We ran r2SCAN + spin-orbit coupling on LaNi10Sr (space group Pmmm, no. 47) and found that its orbital moments (spins along a, La) is -0.008 μB and its orbital moments (spins along b, La) is -0.008 μB.
When monoclinic Na$_{3}$InCr$_{2}$Se$_{6}$ (space group C2/m) is calculated with r2SCAN + spin-orbit coupling, the orbital moments (spins along [1 0 −0.04], Cr) is -0.002 μB and the orbital moments (spins along b, Cr) is -0.002 μB.
We ran r2SCAN + spin-orbit coupling on quaternary Heusler VFeCoAl (space group F$\bar{4}$3m) and found that its orbital moments (spins along c, Fe) is 0.025 μB and its orbital moments (spins along a, Fe) is 0.026 μB.
We ran r2SCAN + spin-orbit coupling on triclinic TlMnBr$_{4}$ (space group P$\bar{1}$) and found that its orbital moments (spins along [1 0.59 −0.16], Mn) is 0.042 μB and its orbital moments (spins along [1 −0.51 0.10], Mn) is 0.026 μB.
We ran r2SCAN + spin-orbit coupling on cubic ScHfFeCo (space group F$\bar{4}$3m) and found that its orbital moments (spins along a, Fe) is 0.019 μB.
We ran r2SCAN + spin-orbit coupling on tetragonal MnCo$_{2}$CuN (space group P4/mmm) and found that its orbital moments (spins along c, Mn) is 0.011 μB, its orbital moments (spins along c, Co) is 0.040 μB and its orbital moments (spins along a, Mn) is 0.012 μB.
When orthorhombic TaFeNiPt (space group Pmmm) is calculated with r2SCAN + spin-orbit coupling, the orbital moments (spins along b, Fe) is 0.034 μB.
When monoclinic Ba$_{2}$V(BO$_{3}$)$_{2}$ (space group C2/m) is calculated with r2SCAN + spin-orbit coupling, the orbital moments (spins along [0.36 0.12 1], V) is -0.025 μB and the orbital moments (spins along [−0.59 1 −0.04], V) is -0.026 μB.
When orthorhombic Fe$_{2}$Pd$_{6}$Ga (space group Fmmm) is calculated with r2SCAN + spin-orbit coupling, the orbital moments (spins along c, Fe) is 0.036 μB and the orbital moments (spins along a, Fe) is 0.036 μB.
When tetragonal MnNiRuZn (space group P4mm) is calculated with r2SCAN + spin-orbit coupling, the orbital moments (spins along c, Ru) is 0.087 μB, the orbital moments (spins along a, Mn) is 0.020 μB and the orbital moments (spins along a, Ru) is 0.054 μB.
We ran r2SCAN + spin-orbit coupling on tetragonal Ti$_{8}$CoCu$_{3}$ (space group P4/mmm) and found that its orbital moments (spins along c, Co) is 0.037 μB and its orbital moments (spins along a, Co) is 0.039 μB.
We ran r2SCAN + spin-orbit coupling on triclinic BaMn$_{2}$(P$_{2}$O$_{7}$)$_{2}$ (space group P$\bar{1}$) and found that its orbital moments (spins along [0.14 1 −0.01], Mn) is -0.004 μB.
When tetragonal TiFe$_{2}$Al$_{5}$ (space group I4/mmm) is calculated with r2SCAN + spin-orbit coupling, the orbital moments (spins along c, Fe) is 0.059 μB and the orbital moments (spins along a, Fe) is 0.063 μB.
When orthorhombic Co$_{3}$Pt (space group Pmm2) is calculated with r2SCAN + spin-orbit coupling, the orbital moments (spins along b, Pt) is 0.084 μB and the orbital moments (spins along c, Pt) is 0.085 μB.
We ran r2SCAN + spin-orbit coupling on Li2TlCrF6 (space group C2/c) and found that its orbital moments (spins along [−0.83 0 1], Cr) is -0.026 μB and its orbital moments (spins along [0.64 0 1], Cr) is -0.025 μB.
We ran r2SCAN + spin-orbit coupling on monoclinic CoRuRh$_{2}$Ir$_{4}$ (space group P2/m) and found that its orbital moments (spins along [1 0 −0.06], Co) is 0.067 μB and its orbital moments (spins along [0.55 0 1], Co) is 0.084 μB.
We ran r2SCAN + spin-orbit coupling on tetragonal NbCoAu (space group I4mm) and found that its orbital moments (spins along [0 0.12 1], Nb) is 0.001 μB, its orbital moments (spins along [0 0.12 1], Co) is 0.079 μB, its orbital moments (spins along [0 1 −0.02], Nb) is 0.004 μB and its orbital moments (spins along [0 1 −0.02], Co) is 0.054 μB.
We ran r2SCAN + spin-orbit coupling on orthorhombic MnFe$_{14}$Si (space group Cmmm) and found that its orbital moments (spins along c, Mn) is 0.005 μB and its orbital moments (spins along b, Mn) is 0.002 μB.
When orthorhombic FeCoPt (space group Imm2) is calculated with r2SCAN + spin-orbit coupling, the orbital moments (spins along a, Fe) is 0.046 μB, the orbital moments (spins along a, Co) is 0.044 μB, the orbital moments (spins along c, Fe) is 0.053 μB and the orbital moments (spins along c, Pt) is 0.090 μB.
When monoclinic Co$_{2}$Ni$_{5}$Rh$_{5}$ (space group C2/m) is calculated with r2SCAN + spin-orbit coupling, the orbital moments (spins along [1 0 −0.60], Co) is 0.091 μB.
When orthorhombic NbFeB (space group Pnma) is calculated with r2SCAN + spin-orbit coupling, the orbital moments (spins along b, Nb) is -0.014 μB and the orbital moments (spins along c, Nb) is -0.008 μB.
When trigonal MgTcF$_{6}$ (space group P$\bar{3}$1c) is calculated with r2SCAN + spin-orbit coupling, the orbital moments (spins along c, Tc) is -0.054 μB, the orbital moments (spins along c, F) is 0.003 μB, the orbital moments (spins along [1 −1 0], Tc) is -0.056 μB and the orbital moments (spins along [1 −1 0], F) is 0.003 μB.
When tetragonal HfCo$_{2}$Zn (space group P4/mmm) is calculated with r2SCAN + spin-orbit coupling, the orbital moments (spins along a, Co) is 0.057 μB.
When rhombohedral KTiS$_{2}$ (space group R3m) is calculated with r2SCAN + spin-orbit coupling, the orbital moments (spins along c, Ti) is -0.014 μB and the orbital moments (spins along a, Ti) is -0.020 μB.